First-principles data

Crystal, System, Method, Remark, Result
amorphous gallium zinc oxide with an atomic Ga:Zn ratio of 2:1, "O atom (bonded to 2 Ga and 1 Zn at 1.82 to 1.94 Å) (the lower in coupling of 2 such), defect-free, quenched sample 3", HSE06 on r²SCAN geometries, such values missed their lab check; a learned potential made the glass, ¹⁷O C_Q 4.06 MHz
"In-Ga-Zn oxide (amorphous, 2:1:3 metal atomic ratio)", "O atom (bonded to 1 In and 3 Zn; 2.81 Å from the defect) at an O vacancy holding two H (charge 0; as two H on metals; the missing O was bonded to 3 In and 1 Zn; nearest metals In at 2.0 Å, In at 2.1 Å, Zn at 2.5 Å, In at 2.6 Å and Zn at 3.2 Å)", LAK on r²SCAN geometries, such values missed their lab check; a learned potential made the glass, ¹⁷O C_Q 2.73 MHz
amorphous In-Ga oxide (In:Ga = 3:1), "O atom (bonded to 1 In and 2 Ga at 1.82 to 2.14 Å), defect-free, quenched sample 7", HSE06 on r²SCAN geometries, such values missed their lab check; a learned potential made the glass, ¹⁷O C_Q 4.98 MHz
"In-Ga-Zn oxide (amorphous, 1:1:4 metal atomic ratio)", "O atom (bonded to 2 In, 1 Ga and 1 Zn; 3.54 Å from the defect) at an O vacancy with one H 4.2 Å away (charge -1; as H on metal; the missing O was bonded to 1 In and 3 Zn; the metals nearest to the vacant site are Ga at 1.5 Å, In at 1.8 Å, Zn at 2.5 Å, Zn at 2.6 Å and Zn at 3.3 Å)", LAK on r²SCAN geometries, "such values missed their lab check; a learned potential made the glass; metals trap two of the electrons, and in HSE06 such forms are almost never as stable as charge +1", ¹⁷O C_Q 2.63 MHz
amorphous indium zinc oxide with an atomic In:Zn ratio of 1:5, "O atom (bonded to 4 Zn; 3.33 Å from the defect) at an O vacancy with one H 2.6 Å away (charge +1; as H on metal; the missing O was bonded to 1 In and 3 Zn; the metals nearest to the vacant site are Zn at 2.4 Å, Zn at 2.6 Å, Zn at 2.7 Å, In at 2.9 Å and Zn at 3.1 Å)", r2SCAN, such values missed their lab check; a learned potential made the glass; includes a lasting rearrangement of the glass, ¹⁷O C_Q -2.60 MHz; asymmetry parameter of the nuclear quadrupole interaction 0.85
"In-Ga-Zn oxide (amorphous, 1:2:1 metal atomic ratio)", "O atom (bonded to 1 In and 2 Ga; 2.95 Å from the defect) at an O vacancy (charge +2; the missing O was bonded to 1 In and 2 Ga; nearest metals In at 2.4 Å, Ga at 2.4 Å, Zn at 2.7 Å, Zn at 2.8 Å and Zn at 3.0 Å)", HSE06 on r²SCAN geometries, such values missed their lab check; a learned potential made the glass, ¹⁷O C_Q 6.01 MHz
amorphous gallium zinc oxide with an atomic Ga:Zn ratio of 1:2, "O atom (bonded to 1 Ga and 2 Zn at 1.83 to 1.95 Å), defect-free, quenched sample 6", r2SCAN, "such values missed their lab check; a learned potential made the glass; the sign means little, as η is near 1", ¹⁷O C_Q 4.37 MHz; asymmetry parameter of the nuclear quadrupole interaction 0.93
amorphous gallium zinc oxide with an atomic Ga:Zn ratio of 1:1, "O atom (bonded to 3 Ga; 2.78 Å from the defect) at an O vacancy holding two H (charge +2; as one H on metal and a hydroxyl; the missing O was bonded to 2 Ga and 1 Zn; nearest metals Ga at 1.5 Å, Zn at 2.4 Å, Ga at 2.5 Å, Zn at 3.1 Å and Zn at 3.3 Å)", LAK on r²SCAN geometries, such values missed their lab check; a learned potential made the glass, ¹⁷O C_Q 5.68 MHz
amorphous indium gallium oxide with an atomic In:Ga ratio of 1:2, "O atom (bonded to 1 In and 2 Ga; 3.00 Å from the defect) at an O vacancy holding one H (charge +1; as H on metal; the missing O was bonded to 1 In and 2 Ga; nearest metals Ga at 1.9 Å, In at 2.2 Å, Ga at 2.3 Å, Ga at 3.1 Å and Ga at 3.7 Å)", HSE06 on r²SCAN geometries, such values missed their lab check; a learned potential made the glass, ¹⁷O C_Q 6.09 MHz
amorphous indium zinc oxide with an atomic In:Zn ratio of 2:1, "O atom (bonded to 2 In and 2 Zn; 2.84 Å from the defect) at interstitial H (charge +1; as a hydroxyl; nearest metals Zn at 2.4 Å, In at 2.5 Å, In at 2.6 Å, In at 2.7 Å and Zn at 2.8 Å)", LAK on r²SCAN geometries, such values missed their lab check; a learned potential made the glass, ¹⁷O C_Q -1.45 MHz
amorphous InGaZnO4, "O atom (bonded to 1 In, 1 Ga and 1 Zn; 3.09 Å from the defect) at an O vacancy holding one H (charge -1; as H on metal; the missing O was bonded to 2 Ga and 1 Zn; nearest metals Ga at 1.4 Å, Zn at 1.9 Å, Ga at 2.3 Å, Ga at 3.0 Å and Zn at 3.4 Å)", r2SCAN, "such values missed their lab check; a learned potential made the glass; it may ionize in a larger cell; metals trap two of the electrons, and in HSE06 such forms are almost never as stable as charge +1", ¹⁷O C_Q 3.92 MHz; asymmetry parameter of the nuclear quadrupole interaction 0.41
"In-Ga-Zn oxide (amorphous, 2:1:1 metal atomic ratio)", "O atom (bonded to 4 In; 3.46 Å from the defect) at interstitial H (charge -1; as a hydroxyl; nearest metals In at 2.4 Å, Ga at 2.5 Å, In at 2.8 Å, In at 2.8 Å and In at 3.2 Å)", r2SCAN, "such values missed their lab check; a learned potential made the glass; it may ionize in a larger cell; metals trap two of the electrons, and in HSE06 such forms are almost never as stable as charge +1; includes a lasting rearrangement of the glass", ¹⁷O C_Q 2.48 MHz; asymmetry parameter of the nuclear quadrupole interaction 0.67
amorphous In-Ga-Zn oxide (In:Ga:Zn = 1:3:6), "O atom (bonded to 1 Ga and 2 Zn; to 1 Ga and 3 Zn without the defect; 1.77 Å from the defect) at interstitial H (charge +1; as a hydroxyl; nearest metals Zn at 2.3 Å, Zn at 2.4 Å, Zn at 2.5 Å, Zn at 2.6 Å and In at 2.8 Å)", r2SCAN, such values missed their lab check; a learned potential made the glass; includes a lasting rearrangement of the glass, ¹⁷O C_Q 4.96 MHz; asymmetry parameter of the nuclear quadrupole interaction 0.61
amorphous indium zinc oxide with an atomic In:Zn ratio of 5:1, "O atom (bonded to 3 In and 1 Zn; 3.76 Å from the defect) at an O vacancy holding two H (charge 0; as two H on metals; the missing O was bonded to 3 In; nearest metals In at 1.8 Å, In at 2.3 Å, In at 2.4 Å, In at 3.1 Å and In at 3.3 Å)", LAK on r²SCAN geometries, such values missed their lab check; a learned potential made the glass, ¹⁷O C_Q -3.73 MHz
amorphous In-Zn oxide (In:Zn = 1:2), "O atom (bonded to 2 In and 1 Zn; 3.53 Å from the defect) at an O vacancy (charge +2; the missing O was bonded to 1 In and 3 Zn; nearest metals Zn at 2.1 Å, Zn at 2.3 Å, In at 2.6 Å, Zn at 2.9 Å and Zn at 2.9 Å)", HSE06 on r²SCAN geometries, such values missed their lab check; a learned potential made the glass, ¹⁷O C_Q 5.17 MHz
amorphous In-Ga-Zn oxide (In:Ga:Zn = 2:3:1), "O atom (bonded to 1 In, 1 Ga and 1 Zn; 2.84 Å from the defect) at an O vacancy holding two H (charge +2; as one H on metal and a hydroxyl; the missing O was bonded to 1 In and 2 Ga; nearest metals Ga at 1.9 Å, In at 2.1 Å, Ga at 2.5 Å, In at 3.1 Å and Ga at 3.5 Å)", r2SCAN, such values missed their lab check; a learned potential made the glass, ¹⁷O C_Q 5.27 MHz; asymmetry parameter of the nuclear quadrupole interaction 0.23
amorphous gallium zinc oxide with an atomic Ga:Zn ratio of 5:1, "O atom (bonded to 2 Ga and 2 Zn at 1.87 to 2.22 Å), defect-free, quenched sample 5", HSE06 on r²SCAN geometries, "such values missed their lab check; a learned potential made the glass; the sign means little, as η is near 1", ¹⁷O C_Q -3.43 MHz
In2O3 with an amorphous structure, "O atom (bonded to 4 In; 3.54 Å from the defect) at an O vacancy (charge 0; the missing O was bonded to 3 In; nearest metals In at 1.9 Å, In at 2.0 Å, In at 2.3 Å, In at 2.5 Å and In at 3.4 Å)", r2SCAN, such values missed their lab check; a learned potential made the glass; it may ionize in a larger cell; includes a lasting rearrangement of the glass, ¹⁷O C_Q 2.56 MHz; asymmetry parameter of the nuclear quadrupole interaction 0.28
Ga2O3 with an amorphous structure, "O atom (bonded to 3 Ga; 3.28 Å from the defect) at an O vacancy (charge +2; the missing O was bonded to 3 Ga; nearest metals Ga at 1.8 Å, Ga at 2.5 Å, Ga at 2.5 Å, Ga at 2.5 Å and Ga at 3.1 Å)", LAK on r²SCAN geometries, such values missed their lab check; a learned potential made the glass; includes a lasting rearrangement of the glass, ¹⁷O C_Q 5.02 MHz
amorphous In-Ga-Zn oxide (In:Ga:Zn = 3:2:1), "O atom (bonded to 3 In and 1 Zn at 2.12 to 2.24 Å), defect-free, quenched sample 4", r2SCAN, such values missed their lab check; a learned potential made the glass, ¹⁷O C_Q 3.29 MHz; asymmetry parameter of the nuclear quadrupole interaction 0.72
"In-Ga-Zn oxide (amorphous, 1:4:1 metal atomic ratio)", "O atom (bonded to 2 Ga and 1 Zn; to 3 Ga and 1 Zn without the defect; 2.74 Å from the defect) at interstitial H (charge +1; as a hydroxyl; nearest metals Ga at 2.3 Å, Zn at 2.4 Å, Zn at 2.4 Å, Ga at 2.7 Å and Ga at 3.0 Å)", r2SCAN, such values missed their lab check; a learned potential made the glass, ¹⁷O C_Q -4.22 MHz; asymmetry parameter of the nuclear quadrupole interaction 0.56
amorphous indium gallium oxide with an atomic In:Ga ratio of 2:1, "O atom (bonded to 3 In; 2.66 Å from the defect) at an O vacancy (charge +2; the missing O was bonded to 4 In; nearest metals In at 2.3 Å, In at 2.4 Å, In at 2.5 Å, In at 2.8 Å and In at 3.0 Å)", LAK on r²SCAN geometries, such values missed their lab check; a learned potential made the glass, ¹⁷O C_Q 4.88 MHz
amorphous indium zinc oxide with an atomic In:Zn ratio of 1:1, "O atom (bonded to 2 In and 2 Zn; 2.55 Å from the defect) at an O vacancy (charge +2; the missing O was bonded to 4 In; nearest metals In at 2.2 Å, In at 2.3 Å, In at 2.4 Å, In at 2.8 Å and Zn at 3.2 Å)", r2SCAN, such values missed their lab check; a learned potential made the glass, ¹⁷O C_Q 3.55 MHz; asymmetry parameter of the nuclear quadrupole interaction 0.54
"In-Ga-Zn oxide (amorphous, 5:1:3 metal atomic ratio)", "O atom (bonded to 1 In and 2 Zn; 3.85 Å from the defect) at an O vacancy holding two H (charge +2; as one H on metal and a hydroxyl; the missing O was bonded to 2 In, 1 Ga and 1 Zn; nearest metals In at 2.2 Å, Zn at 2.2 Å, In at 2.3 Å, Ga at 2.3 Å and In at 3.4 Å)", r2SCAN, "such values missed their lab check; a learned potential made the glass; the sign means little, as η is near 1", ¹⁷O C_Q -2.90 MHz; asymmetry parameter of the nuclear quadrupole interaction 0.90